Computed values

r2SCAN predicts that Ag2InGaO4 in P-3m1 (remark: doubtful) has a hole conductivity effective mass (directional harmonic mean) of 1.261 m_e. r2SCAN+rVV10 predicts that Sn$_{3}$Br$_{4}$I$_{2}$ in P$\bar{3}$m1, no. 164 ((0001) plane strained biaxially by +1%) (remark: doubtful) has a hole conductivity effective mass (directional harmonic mean) of 1.076 m_e.